First-principles data

Q: What does LDA give for tetragonal IrMn (#123) (ε_biax = +1.2% in the (001) plane)?
A: The density of states within about 0.4 eV of the Fermi energy is 1.007 states/eV per atom, the maximum local spin moment is 1.568 μ_B, the ΔE vs. the undeformed cell is 5.386 meV/atom and the mean in-plane normal stress in the tension-positive convention is 6.003 GPa.

Task: estimate the PET-OMat-S (machine-learned potential) result for trigonal PbHgSeTe (#156).
Answer: bulk modulus B0 30 GPa